DFT-PBEsol run on V3Co6Zn2Ga (Immm) finished: alloy formation enthalpy from the Fm-3m parent compounds VCo2Ga and VCo2Zn = -0.769 meV atom⁻¹, Poisson's ratio (Voigt–Reuss–Hill average) = 0.340, longitudinal sound speed in the polycrystalline material = 6.178 km s⁻¹, shear sound speed (polycrystalline) = 3.041 km s⁻¹, Debye characteristic temperature from elastic data = 452.8 K